Calculated properties

Formula; Symmetry; Case; Theory; Ionization potential (IP) [eV]
HgZn4Te5; I-4m2; (100) facet, film 8.7 angstroms in thickness; DFT-HSE06; 5.55
Ba2MgSO6; Fm-3m; (110) facet, film 11.0 angstroms in thickness; DFT-r2SCAN; 5.17
BeCd2SeTe2; I-4m2; (100) facet, film 8.5 angstroms in thickness; DFT-r2SCAN; 5.40
Al2Ge2O7; C2/c; (001) facet, film 13.7 angstroms in thickness; SCAN; 8.23